First-principles data

We ran WC on a neutral Ti-on-Ge antisite in TiGeO4 (space group P21212) (24-atom cell, from the pure elements) (remark: doubtful: it includes the strain energy of another functional's geometry) and found that its defect formation energy is -4.2 eV. When a neutral Mg antisite on the Ag site (8-fold site) in AlAg4Mg3 (space group R-3m) (32-atom cell, from the pure elements) is calculated with SOGGA (remark: doubtful: it includes the strain energy of another functional's geometry), the defect formation energy is 0.6 eV.